Compound & System & Method & Remark & Result \\
\hline
isolated neutral Ge–Br diatomic system & zero of energy at infinitely separated atoms, lowest electronic state obtained & scalar-relativistic Hartree-Fock & not checked against measurements & interaction energy at a separation of 1.2 Å 55.35 eV; interaction energy at a separation of 1.3 Å 36.29 eV; interaction energy at a separation of 1.4 Å 23.29 eV; interaction energy at a separation of 1.5 Å 14.41 eV; interaction energy at a separation of 1.6 Å 8.380 eV; interaction energy at a separation of 1.8 Å 1.656 eV \\
isolated neutral Rb–Rh diatomic system & zero of energy at infinitely separated atoms, lowest electronic state obtained & scalar-relativistic LDA & not checked against measurements & interaction energy at a separation of 0.3 Å 10055.0 eV; interaction energy at a separation of 0.35 Å 6783.5 eV; interaction energy at a separation of 0.4 Å 4817.5 eV; interaction energy at a separation of 0.45 Å 3402.1 eV; interaction energy at a separation of 0.5 Å 2432.8 eV; interaction energy at a separation of 0.6 Å 1351.0 eV \\
isolated neutral Si–Re diatomic system & zero of energy at infinitely separated atoms, lowest electronic state obtained & scalar-relativistic PBE0 & not checked against measurements & interaction energy at a separation of 0.6 Å 815.2 eV; interaction energy at a separation of 0.7 Å 480.8 eV; interaction energy at a separation of 0.8 Å 297.2 eV \\
isolated neutral Ne–Y diatomic system & zero of energy at infinitely separated atoms, lowest electronic state obtained & scalar-relativistic MP2 & not checked against measurements & interaction energy at a separation of 1.5 Å 9.351 eV; interaction energy at a separation of 1.6 Å 6.216 eV; interaction energy at a separation of 1.8 Å 2.844 eV; interaction energy at a separation of 2 Å 1.453 eV; interaction energy at a separation of 2.2 Å 0.821 eV; interaction energy at a separation of 2.4 Å 0.505 eV \\